- CaRuP₂O₈ (space group C2/m): r²SCAN elastic constant (C11) 126 GPa, elastic constant (C12) 57.7 GPa, elastic constant (C13) 40.3 GPa, elastic constant (C22) 244 GPa, elastic constant (C23) 85.2 GPa, elastic constant (C33) 119 GPa
- Sn₃Pt₂ (space group P6₃/mmc): r²SCAN elastic constant (C11) 165 GPa, elastic constant (C12) 110 GPa, elastic constant (C13) 78.6 GPa, elastic constant (C33) 207 GPa, elastic constant (C44) 33.4 GPa